crystal, space group, functional, DOS near E_F (about ±0.4 eV) [states/eV per atom]
Mg4IrPdGe2, "P-6m2, No. 187", DFT (r2SCAN), 0.188
Nb6SnS8, "P-3, No. 147", HSE03, 0.163
Nb4AsP3, Cm, hybrid DFT (HSE06), 0.147
Hf4SSe6Te, "P3m1, No. 156", r²SCAN+D3(BJ), 0.131